| compound | space group | case | theory | remark | result |
|---|---|---|---|---|---|
| Ni(EtCp)2 adsorbed on Ni/Si-terminated NiSi(010) (axes b < a < c) | - | - | RPBE//rev-vdW-DF2 | the same calculation in rev-vdW-DF2 missed its lab check; may include a sideways shift of the top layer, which this method favours | chemisorption or physisorption energy (negative if bound) -0.72 eV; formation energy relative to Ni(s), CH4(g) and H2(g) 16.28 eV |
| ZrC | Fm-3m | Si on Zr's site, rich limits set by the pure elements or spontaneous vacancies, ignoring other compounds | RPBE on r2SCAN geometries | not checked against measurements | dissolution energy of Si from bulk Si (Zr-rich) 4.43 eV; dissolution energy of Si from bulk Si (C-rich) 3.55 eV |
| monoclinic HfO2 | - | Pb dopant on a Hf site, charge -1, spin 1/2, about C1 symmetry, nucleus: Pb with 7 O at 2.16 to 2.46 Å, part of the defect and with the most spin | DD-PBE0 on HSE06 geometries | this charge is never the stable one | N↑ − N↓ in the atom's Voronoi cell 0.340 electrons |
| reaction CoCp2(g) + 4 SiH3Cl(g) → CoSi2(s) + 2 SiCl2(g) + 5 C2H2(g) + 6 H2(g) | - | - | ωB97M-V with measured sublimation enthalpies and rev-vdW-DF2's formation energy of the solid | this method missed its lab check | enthalpy of reaction at 298 K 9.78 eV |